DFT results

When a C atom (in C4H10AlO; bonded to 3 H and C; one of 2 alike) of reacted AlMe2(OiPr) (split into C4H10AlClO (with Cl from the slab, with no bond to the surface) and CH3 (on Ge)) on chlorine-passivated Si₀.₅Ge₀.₅(100)-2×1 surface (one Cl on each dimer atom) (at a coverage of 0.82/nm²) is calculated with r²SCAN on r²SCAN+rVV10 geometries (remark: one random arrangement of the alloy; other products may be lower), the Bader charge on C in the ground state is 0.01 e, the QTAIM charge of C in the presence of the core hole, including the hole's charge is -1.12 e and the adsorbate Bader electron gain in the core-hole state (overstates charge transfer) is 0.10.
We ran r²SCAN molecular dynamics on the recoil ejection of AlF from the surface of fluorinated α-phase Al₂O₃(1-102), 8.2 terminal and 8.2 bridging fluorine atoms per square nanometre (simulated at 0 K in a 1.22 nm² cell, one trajectory: AlF (3 Al-O and 2 Al-F bonds to the surface, Al 1.57 Å below the highest atom) kicked as a whole along the outward normal with 15.79 eV) and found that its ΔPE at 58.6 fs is 9.68 eV, its ΔPE at 70.55 fs is 9.79 eV, its ΔPE at 83.02 fs is 9.88 eV and its ΔPE at 95.68 fs is 10.17 eV.
When the decomposition of surface-bound Ir(CH₂CHCH₂)(CO)₃ to surface-bound Ir(CH₂CCH₂)(CO)₃ and H on Ir(211) with 7.7 coadsorbed CO per nm² (periodic surface cell of 1.82 square nanometres) is calculated with harmonic transition-state theory on r²SCAN+rVV10//rev-vdW-DF2 (remark: the same calculation in rev-vdW-DF2 missed its lab check on clean surfaces' barriers; an adsorbed state may be short-lived; it may split as it lands; may be too fast, as any rise to the separated fragments isn't counted), the log10 of the rate constant of the forward reaction in s⁻¹ at 200 °C is 12.9, the log10 of the rate constant of the forward reaction in s⁻¹ at 300 °C is 13.1 and the log10 of the rate constant of the forward reaction in s⁻¹ at 400 °C is 13.1.
When an In atom (bonded to 4 O; to 5 O without the defect; 2.54 Å from the defect) at an O vacancy (charge +2; the missing O was bonded to 2 In and 2 Zn; nearest metals Zn at 2.2 Å, In at 2.5 Å, In at 2.6 Å, Zn at 2.7 Å and Zn at 3.1 Å) in indium zinc oxide (amorphous, 1 In per 2 Zn) is calculated with DFT-r2SCAN (remark: such values missed their lab check, which had only other elements; a learned potential made the glass), the C_Q (e²qQ/h) of ¹¹⁵In is 253 MHz and the electric field gradient asymmetry parameter is 0.66.
When loss of the CH₃CH(CH₃)NC(CH₃)NC(CH₃)CH₃ ligand from adsorbed Cu(CH₃CH(CH₃)NC(CH₃)NC(CH₃)CH₃), leaving Cu* and CH₃CH(CH₃)NC(CH₃)NC(CH₃)CH₃* on Al/Cu-terminated θ-CuAl₂(101) is calculated with harmonic transition-state theory on rev-vdW-DF2 (remark: this method missed its lab check on barriers), the log10 of the rate constant of the forward reaction in s⁻¹ at 200 °C is 10.6, the log10 of the rate constant of the forward reaction in s⁻¹ at 300 °C is 11.0, the log10 of the rate constant of the forward reaction in s⁻¹ at 400 °C is 11.2 and the log10 of the reverse rate coefficient in s⁻¹ per surface site at 300 °C, for unit coverages of the reacting species is 9.0.
When the vacancy-Sc pair (V(Ga)–Sc(Ga)) in hexagonal GaN (charge -2, spin 1/2, about C1 symmetry, nucleus: Ga with 4 N at 1.92 to 1.96 Å, 1.92 Å from the atom with the most spin, the lower in isotropic coupling's size of 2 such) is calculated with r²SCAN on HSE06 geometries, the CQ(⁶⁹Ga) is 14.1 MHz and the Voronoi spin population of the atom is -0.007 electrons.
We ran ωB97X-D3(BJ) on the gas-phase proton-transfer ligand exchange between MoO₂Br₂ and CH₃C(O)OH forming MoO₂(CH₃C(O)O)Br + HBr and found that its length of the new molybdenum–oxygen bond in the first reaction product is 2.12 Å, its Mo–O Mayer bond order in the first product (new bond) is 1.01, its Hirshfeld partial charge on the Mo atom of the first product is 0.90 e, its d(H–Br) of the new bond in the second product is 1.42 Å and its BO_Mayer(H–Br) of the new bond in product 2 is 0.99.
When an In atom (bonded to 6 O; 2.86 Å from the defect) at interstitial H (charge -1; as a hydroxyl; nearest metals Zn at 2.4 Å, Zn at 2.4 Å, Zn at 2.6 Å, Zn at 2.8 Å and In at 2.9 Å) in amorphous In-Zn oxide (In:Zn = 1:5) is calculated with LAK on r²SCAN geometries (remark: such values missed their lab check, which had only other elements; a learned potential made the glass; it may ionize in a larger cell; metals trap two of the electrons, and in HSE06 such forms are almost never as stable as charge +1), the C_Q (e²qQ/h) of ¹¹⁵In is -63 MHz.
When an N vacancy plus F close to the interface between SiO₂ and the (1-100) face of GaN (at a depth of 0.5 Å in the GaN from interface 1) is calculated with HISS (remark: one site in one model; the defect moves or rebonds away from this site; includes a wider rearrangement of the stack; not checked against measurements), the Eb vs. free F atom (EF = EV of GaN, positive when bound) is 2.04 eV and the F binding energy Eb (free-atom reference, positive if bound, EF at GaN midgap) is 4.07 eV.
When gaseous Fe(CO)4(N2) (name: tetracarbonyl(dinitrogen)iron) is calculated with ωB97M-V//ωB97X-D3(BJ), the Fe 3d contribution to the orbital from which the electron is removed in vertical ionisation is 61 %, the C 2p contribution to the orbital from which the electron is removed in vertical ionisation is 17 %, the O 2p contribution to the orbital from which the electron is removed in vertical ionisation is 13 % and the hole-orbital RMS radius (vertical ionisation) is 1.5 Å.
We ran r²SCAN on r²SCAN+rVV10 geometries on a Si atom (in Cl4Si2; bonded to 2 Cl and Si, and to O of the surface; Si-Cl 2.05 to 2.09 Å, Si-Si 2.36 Å, Si-surface O 1.64 Å) of reacted Si2Cl6 (split into Cl4Si2 (on O) and 2 × Cl (on Ga)) on bare β-Ga2O3(010) (coverage 0.73 per nm²) (remark: the surface is metastable, as it has a lower form; other products may be lower) and found that its Bader charge on Si in the ground state is 1.97 e, its QTAIM charge of Si in the presence of the core hole, including the hole's charge is 1.61 e and its adsorbate Bader electron gain in the core-hole state (overstates charge transfer) is 0.33.
We ran r²SCAN + T-matrix and Boltzmann transport on a B interstitial defect (Bᵢ) in rutile GeO₂ (defect charge +3, conc. 1E20 cm-3, temp. 300 K, relaxation-time approx., w/o free-carrier scattering) (remark: this method missed its lab check on dopants that give free carriers; the defect's scattering is probably a little low) and found that its phonon frequency at 50% cumulative lattice thermal conductivity is 3.2 THz and its phonon mean free path Λ corresponding to a normalized cumulative thermal conductivity of 50% is 71 nm.
When the reaction Zr(hfac)2* + F* + Hhfac(g) → Zr(hfac)3* + HF(g) at a top Zr atom (originally bonded to 6 F) on a-ZrF₄ (in-plane supercell area: 1.39 nm2) is calculated with r²SCAN+rVV10 (remark: not checked against measurements; a state may be metastable; crowded by its periodic images; one site of one small amorphous model), the energy of reaction for ligand uptake is 0.48 eV.
We ran r²SCAN+rVV10 on (Zn, Ge) co-doped layered hexagonal GaN with 16.7% Zn and 16.7% Ge on the cation sites, layers held flat (stress-free, Ga₃₂Zn₈Ge₈N₄₈ SQS supercell, one configuration) and found that its ECN of N is 3.5 and its mean bond length of nitrogen atoms is 1.938 Å.
When the Sr-Sr pair (Sr(Hf)–Sr(Hf)) in ferroelectric orthorhombic HfO₂ (charge -1, spin 1/2, about C1 symmetry, nucleus: O with 1 O at 2.06 Å and 4 Hf at 2.14 to 2.29 Å, 2.06 Å from the atom with the most spin) is calculated with DFT-HSE06 (remark: the electron may be partly the host's own), the Fermi contact hyperfine coupling a_iso of ¹⁷O is -84.5 MHz, the ¹⁷O dipolar hyperfine coupling T (A∥ = a_iso + 2T) is -56.9 MHz, the quadrupolar coupling constant χ of oxygen-17 is -5.60 MHz, the asymmetry parameter η is 0.39, the Voronoi spin population of the atom is 0.346 electrons and the s-orbital spin population in the atom's PAW sphere is 0.012 electrons.
We ran DFT-r2SCAN on an O atom (bonded to 3 Zn; 3.60 Å from the defect) at an O vacancy (charge +2; the missing O was bonded to 2 In and 1 Zn; nearest metals Zn at 2.3 Å, In at 2.3 Å, In at 2.8 Å, In at 3.1 Å and In at 3.2 Å) in In-Ga-Zn oxide (amorphous, 2:1:3 metal atomic ratio) (remark: such values missed their lab check; a learned potential made the glass) and found that its ¹⁷O quadrupole coupling constant (C_Q) is 4.78 MHz and its electric field gradient asymmetry parameter is 0.56.
When diffusion of interstitial Co in Ni₃Si (nickel silicide) in No. 221 is calculated with PBEsol on r²SCAN geometries, the local magnetic moment on Co in the most stable configuration is 0.3 μ_B.
When m-phase ZrO₂ (P21/c) containing scandium at 12.5% and molybdenum at 6.25% of all cations (stress-free, Zr₂₆Sc₄Mo₂O₆₄ SQS supercell, one configuration) is calculated with r²SCAN+rVV10 (remark: not checked against measurements), the pseudocubic short-axis length is 5.101 Å, the intermediate pseudocubic lattice parameter is 5.212 Å and the longest edge of the pseudocubic cell is 5.260 Å.
We ran DFT-r2SCAN on an O atom (bonded to 3 In and 1 Ga; 2.75 Å from the defect) at interstitial H (charge -1; as H on metal; nearest metals In at 2.0 Å, In at 2.0 Å, Ga at 3.0 Å, Ga at 3.2 Å and In at 3.5 Å) in indium gallium oxide (amorphous, 2 In per 1 Ga) (remark: such values missed their lab check; a learned potential made the glass; usually not the lowest form at this charge; includes a lasting rearrangement of the glass; the sign means little, as η is near 1) and found that its ¹⁷O quadrupole coupling constant (C_Q) is -2.58 MHz and its electric field gradient asymmetry parameter is 0.91.
When an N atom (bonded to 5 Ta at 2.07 to 2.70 Å; 3.2 Å from the defect's centre; in the electrode's outer plane) at C on O's site (2.2 Å into the monoclinic HfO2(001) from the electrode's outer plane) in a stack of monoclinic HfO2(001) between TaN(001) electrodes is calculated with PBEsol ΔSCF on r²SCAN geometries (remark: atoms' shifts narrowly missed their lab check; one small model of the interface; the stack has a lower, rebuilt form), the N 1s XPS peak position in binding energy (EF = 0, calibrated to one measured peak) is 397.58 eV, the N 1s core-electron binding energy (CEBE) minus its mean inside the electrode without the defect is -0.43 eV, the N 1s binding energy shift due to initial-state effects, relative to the line averaged over the electrode interior before the defect is introduced is -0.39 eV and the screening contribution to the N 1s binding-energy shift, referenced to the average inside the electrode of the defect-free stack is -0.04 eV.
When Cu diffusion in fcc Rh along the Σ3 (111) symmetric tilt grain boundary with tilt axis [1-10] is calculated with DFT-r2SCAN (remark: this method missed its lab check), the ΔE_sub of Cu relative to the most stable Cu state there is 0.00 eV and the energy of the Cu_Rh–V_Rh pair relative to the most stable Cu state there is 1.60 eV.
When an O atom (bonded to 3 In and 2 Zn; 2.85 Å from the defect) at interstitial H (charge -1; as H on metal; nearest metals In at 1.8 Å, In at 1.9 Å, Zn at 2.2 Å, Zn at 3.5 Å and In at 3.5 Å) in indium zinc oxide (amorphous, 5 In per 1 Zn) is calculated with DFT-r2SCAN (remark: such values missed their lab check; a learned potential made the glass; usually not the lowest form at this charge), the ¹⁷O quadrupole coupling constant (C_Q) is 1.45 MHz and the electric field gradient asymmetry parameter is 0.30.
We ran HSE06 on r²SCAN geometries on a Zn atom (neighbours O at 1.97, 2.02 and 2.03 Å; H at 1.62 Å; nearest metal Zn at 2.72 Å; 1.62 Å from the defect) at an O vacancy with one H 2.8 Å away (charge -1; as H on metal; the missing O was bonded to 3 Ga; the metals nearest to the vacant site are Ga at 1.5 Å, Ga at 1.6 Å, Ga at 2.5 Å, Zn at 3.3 Å and Zn at 3.7 Å) in gallium zinc oxide (amorphous, 1 Ga per 2 Zn) (remark: such values missed their lab check; a learned potential made the glass; metals trap two of the electrons, and in HSE06 such forms are almost never as stable as charge +1) and found that its ⁶⁷Zn C_Q is 29.9 MHz and its electric field gradient asymmetry parameter is 0.64.
When a Zn atom (bonded to 4 O; 3.16 Å from the defect) at an O vacancy (charge +2; the missing O was bonded to 1 Ga and 2 Zn; nearest metals Zn at 2.1 Å, Zn at 2.3 Å, Ga at 2.9 Å, Zn at 3.1 Å and Zn at 3.2 Å) in In-Ga-Zn oxide (amorphous, 1:1:4 metal atomic ratio) is calculated with HSE06 on r²SCAN geometries (remark: such values missed their lab check; a learned potential made the glass; the sign means little, as η is near 1), the ⁶⁷Zn C_Q is 14.6 MHz.